DFT results

When the band of the Si-O stretch of O bonded to Mo and Si (mixed with the Mo-O stretch of O bonded to Mo and Si; rock of CH3 bonded to C; one mode per cell) at the reacting site after the step O-MoCl4* + AlEt3 → O-MoEtCl3* + AlEt2Cl (earlier: MoCl5 binds at O-H and loses Cl as HCl) on alpha-cristobalite SiO₂ (101) surface carrying 4.9 × 10¹⁴ single silanols/cm² (simulation cell of 1.6 nm²) is calculated with r2SCAN+rVV10 (remark: such values missed their lab check in r2SCAN+rVV10; the product may have lower forms), the harmonic wavenumber is 946 cm-1.